r2SCAN on HSE06 geometries run on m-hafnium dioxide, Y(Hf)–H(i) pair, charge +1, spin 1/2, about C1 symmetry, nucleus: Hf with 7 O at 2.04 to 2.23 Å, 2.14 Å from the atom with the most spin (remark: the isotropic part lacks core polarization) finished: ¹⁷⁷Hf isotropic hyperfine parameter a_iso = -17.2 MHz, ¹⁷⁷Hf dipolar HFC A_dip (A∥ = A_iso + 2A_dip) = -0.65 MHz
PBEsol on HSE06 geometries run on HfZrO4 (Pc), La on Hf's site next to Mg on Hf's site, polar orthorhombic phase, Hf and Zr in alternate (001) planes, charge 0, spin 1/2, about C1 symmetry, nucleus: Hf with 8 O at 2.04 to 2.58 Å, 2.58 Å from the atom with the most spin (remark: a lower, rearranged state exists; the isotropic part lacks core polarization) finished: ¹⁷⁷Hf isotropic hyperfine parameter a_iso = -8.21 MHz, ¹⁷⁷Hf dipolar HFC A_dip (A∥ = A_iso + 2A_dip) = -0.28 MHz
DD-PBE0 on HSE06 geometries run on zircon-type hafnium orthosilicate, Fe(Hf), charge -1, spin 5/2, about D2d symmetry, nucleus: Hf with 8 O at 2.06 to 2.28 Å, 3.56 Å from the atom with the most spin, mean of 4 alike (remark: hardly checked against measurements for such a metal; the isotropic part lacks core polarization) finished: ¹⁷⁷Hf isotropic hyperfine parameter a_iso = -0.74 MHz, ¹⁷⁷Hf dipolar HFC A_dip (A∥ = A_iso + 2A_dip) = 0.09 MHz